Computed values

Crystal	Space group	Theory	Result
Ca3IrNi6B2	C2/m	PBEsol+DMFT	largest lasting moment of a d shell in the paramagnet 0.056 μB; largest instantaneous moment of a d shell 0.994 μB
AlBAs₂	No. 160	DFT-r2SCAN	volume 18.2 Å³/atom